Task: estimate the r2SCAN+U result for Na2CuInF7 (space group Pnma).
Answer: mean Bader charge (Na) 0.91 e, mean Bader charge (Cu) 1.46 e, mean Bader charge (In) 2.21 e and mean Bader charge (F) -0.78 e

Task: estimate the r2SCAN+rVV10 result for Rb₅AsS₄Cl₂ (space group Amm2).
Answer: mean Bader charge (Rb) 0.84 e, mean Bader charge (As) 1.24 e, mean Bader charge (S) -0.92 e and mean Bader charge (Cl) -0.86 e